Calculated properties

•N≡Ga3 center near the interface of Al₂O₃ on GaN(0001), 1.1 Å into the GaN from interface 2, the N face, (000-1), of GaN against Al2O3, total charge 0, reaction: among the atoms of N• + H2, a step that breaks N-H and forms N-H by r²SCAN + transition-state theory with a kT/h prefactor (remark: one path at one site in one model; a more direct path may be much lower; not checked against measurements) → common logarithm of the forward rate coefficient in s⁻¹, with zero-point correction, at 125 °C 6.1, common logarithm of the forward rate coefficient in s⁻¹, with zero-point correction, at 400 °C 9.1, log10(k_rev/s⁻¹) with zero-point energy correction at 125 °C 6.1, log10(k_rev/s⁻¹) with zero-point energy correction at 400 °C 9.1
reaction MoH2Cp2* → MoH2(Cp)* + (Cp)* on Mo(110) precovered with 4.6 H per nm², in-plane cell area 1.75 nm² by harmonic transition-state theory on RPBE//rev-vdW-DF2 (remark: may be too fast, as any rise to the separated fragments isn't counted) → log₁₀ of the forward rate constant kf (s⁻¹) at 200 °C 11.0, log₁₀ of the forward rate constant kf (s⁻¹) at 300 °C 11.4, log₁₀ of the forward rate constant kf (s⁻¹) at 400 °C 11.6, log10 of the reactive uptake coefficient at 300 °C, excluding site blocking by the layer 0.0
Si-terminated tetragonal MoSi₂(112) with W substituted for one first-layer Si atom by r²SCAN+rVV10 on rescaled rev-vdW-DF2 geometries (remark: the same calculation in rev-vdW-DF2 missed its lab check on pure metals) → energy to replace one silicon atom with tungsten using the elemental solids as reservoirs 2.85 eV, energy change on moving the impurity to this site from an equivalent site 4.4 Å below the surface 0.12 eV
shorted metal-ferroelectric-metal structure of Pca2_1 Hf₀.₅Zr₀.₅O₂(111) with Ru(0001) as top and bottom electrodes, 6 cation planes thick, ordered alloy, hcp Ru strained to fit the film, abrupt single-domain model, polarization counted from cubic fluorite, with Nb in place of all the outermost cations and 1/2 O added for each outermost cation at its top interface, polarized toward the top interface by PBEsol on r²SCAN+rVV10 geometries (remark: not checked against measurements; the film became distorted at an interface) → out-of-plane electric field in the film (negative when opposite to the polarization) -0.8 MV/cm